Computed values

At the rev-vdW-DF2 level, the band of the antisymmetric C-H stretch of CH2 bonded to C and N (2 modes per cell) at the reacting site after the step O-H* + SiMe3(NEt2) → O-SiMe2(NEt2)* + CH4 on amorphous SiO2 with 4.1 OH per nm² (1.5 nm² cell) (remark: such values missed their lab check in r2SCAN+rVV10; one small patch, and a learned potential made the glass; the product may have lower forms) shows an intensity-weighted harmonic frequency ΣI_iω_i/ΣI_i of 2964 cm^-1.